DFT results

B in an interstitial site of the (103) symmetric tilt grain boundary about [010] in C11b MoSi2, solute coverage of one atom per 0.99 nm²
functional: r²SCAN
remark: not checked against measurements
ΔW_sep per solute atom (Rice-Wang), solute at the most stable site of either fracture surface, negative for embrittlement: -1.68 eV
ΔW_sep per unit area with the solute on its preferred fracture surface, at the most stable site: -0.27 J/m2
E(solute at its most stable site on either fracture surface) − E(solute on an interstitial site in bulk MoSi2): -2.58 eV

Si impurity at the Sigma 3 (111) symmetric tilt boundary about [1-10] in bcc W, solute coverage of one atom per 0.70 nm²
functional: r²SCAN
remark: only its sign was checked against measurements
Rice-Wang strengthening energy per solute atom (positive = strengthening, negative = embrittling), solute left at its as-cleaved site: -0.50 eV
change in work of separation per unit area (solute left in its as-cleaved position): -0.12 J/m2

Ag at the coincidence interface of Mo(110) with Ti-terminated TiN(111), one solute atom per 0.98 nm², matched at 14:13 surface cells, rotated by 0.8°, TiN strained by 0.2% and -2.7%
functional: GGA-PBEsol
remark: the same calculation in r2SCAN missed its lab check; an idealized interface, with no sites tried inside the TiN
Rice-Wang ΔW_sep per solute, solute retained on the cleaved Mo surface (< 0 embrittling): -0.90 eV

Cu at the Σ3 (111)[1-10] symmetric tilt grain boundary in fcc Al, one solute atom per 0.83 nm²
functional: RPBE
remark: only its sign in r2SCAN was checked against measurements
Rice-Wang strengthening energy per solute atom (positive = strengthening, negative = embrittling), solute left at its as-cleaved site: 0.07 eV

Mn substituting for Ni at the (101) twin boundary in MnP-type NiSi, one solute atom per 1.01 nm²
functional: GGA-PBEsol
remark: not checked against measurements; the fracture surfaces are metastable
Rice-Wang strengthening energy per solute atom (positive = strengthening, negative = embrittling), solute left at its as-cleaved site: -0.51 eV

chlorine at the Σ3 (111)[1-10] symmetric tilt grain boundary in fcc iridium, solute coverage of one atom per 0.77 nm²
functional: RPBE
remark: only its sign in r2SCAN was checked against measurements
ΔW_sep per solute atom (Rice-Wang), solute at the most stable site of either fracture surface, negative for embrittlement: -5.75 eV

C substituting for Si at the Σ9 (221)[1-10] symmetric tilt grain boundary in fluorite CoSi2, solute coverage of one atom per 1.27 nm²
functional: r²SCAN
remark: not checked against measurements
Rice-Wang strengthening energy per solute atom (positive = strengthening, negative = embrittling), solute left at its as-cleaved site: 0.18 eV
change in work of separation per unit area (solute left in its as-cleaved position): 0.02 J/m2
FS segregation energy of the solute from a substitutional site in bulk CoSi2, solute remaining at the site exposed by cleavage (negative = bound): -1.06 eV

Ru substituting for Ir at the Σ3 (111)[1-10] symmetric tilt grain boundary in CsCl-type IrAl, one solute atom per 0.62 nm²
functional: GGA-PBEsol
remark: not checked against measurements; the fracture surfaces are metastable
ΔW_sep per solute atom (Rice-Wang), solute at the most stable site of either fracture surface, negative for embrittlement: 0.14 eV

interstitial N at the coincidence interface of Al3Sc(111) with N-terminated WC-type TaN(0001), one solute atom per 0.87 nm², matched at 1:4 surface cells, rotated by 0°, TaN strained by -1.6% and -1.6%
functional: r²SCAN
remark: this method missed its lab check; an idealized interface, with no sites tried inside the TaN; the conductor would break within itself first; the fracture surfaces are metastable
solute-induced change in the work of separation per solute atom in the Rice-Wang model, solute on the TaN side after fracture (negative = embrittling): 1.66 eV
change in interfacial work of separation ΔW_sep per area, solute on the TaN side after fracture: 0.31 J/m2

interfacial Ag in the Cu(111)/Al2O3(0001) coincidence interface (alpha polymorph of Al2O3, Al-terminated), interfacial solute density of one atom per 0.72 nm², 13:4 surface cells in coincidence at 13.9°, Al2O3 side strained by -4.2% and -4.2%
functional: GGA-PBEsol
remark: the same calculation in r2SCAN missed its lab check; an idealized interface, with no sites tried inside the Al2O3; the cell's two interfaces act on each other across the thin layer; the fracture surfaces are metastable
Rice-Wang ΔW_sep per solute, solute retained on the cleaved Cu surface (< 0 embrittling): -0.28 eV

bcc Mo Σ5 (210)[001] symmetrical tilt grain boundary with Nb impurity, solute coverage of one atom per 0.89 nm²
functional: RPBE
remark: only its sign in r2SCAN was checked against measurements
Rice-Wang strengthening energy per solute atom (positive = strengthening, negative = embrittling), solute left at its as-cleaved site: 0.07 eV

fluorine at the coincidence-lattice interface of rhodium (111) with the oxygen-terminated (0001) face of α-quartz SiO2, interfacial solute density of one atom per 0.81 nm², 13:4 surface cells in coincidence at 13.9°, SiO2 side strained by -1.5% and -1.5%
functional: GGA-PBEsol
remark: the same calculation in r2SCAN missed its lab check; an idealized interface, with no sites tried inside the SiO2; a lower, rearranged form isn't counted; the fracture surfaces are metastable; the bare oxygen-rich face may have a lower form
Rice-Wang ΔW_sep per solute, solute retained on the cleaved Rh surface (< 0 embrittling): -2.58 eV